| Compound | Space group | Functional | Remark | Result |
|---|---|---|---|---|
| BiSc2SbO8 | P2/c, #13 | r2SCAN+rVV10 | - | net magnetic moment μ 0.0 μB per atom |
| Y4In2Se7(11-2) surface | C2/m, #12 | r2SCAN+rVV10 | perhaps lowered by a distortion | surface formation energy 0.7 J m⁻² |